* ZrTi2V3C6 (space group C2/m, No. 12), manganese-on-titanium substitution, sublattice concentration 1/4: DFT-r2SCAN lattice parameter a 15.71 Å, lattice parameter b 3.032 Å, cell parameter along the c axis 5.281 Å, average distance from the impurity site to the 6 nearest atoms 2.127 Å, volume change per atom -0.714 %
* ordered TaPtSi0.25Ge0.75 (space group Cm, No. 8): MACE-MPA-0 (machine-learned potential) polycrystalline shear modulus in the Voigt-Reuss-Hill approximation 50.53 GPa, Hill-averaged Young's modulus 136.6 GPa, Γ-point frequency of the computational cell's topmost phonon branch 319.8 cm-1, mixing enthalpy with respect to P21/m TaPtGe and P21/m TaPtSi 6.256 meV per atom, Hill-averaged Poisson ratio 0.352, longitudinal acoustic velocity (polycrystalline average) 3.881 km s⁻¹
* Cd2HgS2Se (space group Imm2, No. 44), (010) facet, film 4.2 angstroms in thickness: HSEsol ionization potential (IP) 6.13 eV
* SrCa2YSe4 (space group P2/m, No. 10), neutral strontium self-interstitial, 32-atom supercell, referenced to the pure elements: DFT-PBEsol E_form 3.95 eV